DFT results

Calculations on zirconium-site platinum in m-ZrO₂ (charge -2) with r²SCAN yield a QTAIM charge of a single Zr atom 3.1 Å away from the defect centre of 2.64 e, a QTAIM charge of a single O atom 3.2 Å away from the defect centre of -1.30 e, an average Bader charge of 4 Zr atoms 3.6 Å from the defect center of 2.65 e, a QTAIM charge of a single O atom 3.6 Å away from the defect centre of -1.36 e, a QTAIM charge of a single Zr atom 4.1 Å away from the defect centre of 2.63 e and a QTAIM charge of a single Zr atom 4.2 Å away from the defect centre of 2.67 e.
With r²SCAN, we obtain for Si on Hf's site next to interstitial O in HfZrO4 (Pc) (polar orthorhombic phase, Hf and Zr in alternate (001) planes, charge +2, on the O site with 2 Hf at 2.13 to 2.25 Å and 2 Zr at 2.13 to 2.26 Å) an average Bader charge of 2 Zr atoms 2.7 Å from the defect center of 2.66 e, a QTAIM charge of a single O atom 2.9 Å away from the defect centre of -1.34 e, a QTAIM charge of a single O atom 3.0 Å away from the defect centre of -1.51 e, a q_Bader(O) for one atom at 3.1 Å from the defect center (3rd highest in value of 3 site types there) of -1.51 e, a Bader charge of O (mean over 2 atoms 3.1 Å from the defect's centre, the 2nd highest in value of 3 sorts there) of -1.32 e and a QTAIM charge on one O atom 3.1 Å away from the defect center (highest of the 3 different values there) of -0.74 e.